DFT results

| crystal | space group | theory | remark | result | lab value |
|---|---|---|---|---|---|
| BaBi2O4 | C2/c | HSE06 | - | calculated direct gap Eg^dir 3.99 eV; bandgap calculated with spin–orbit coupling (SOC) 3.81 eV | - |
| Dy2S3 | Pnma | HSE06 | 4f levels left out | calculated direct gap Eg^dir 1.30 eV | band gap 1.77 eV (orthorhombic) |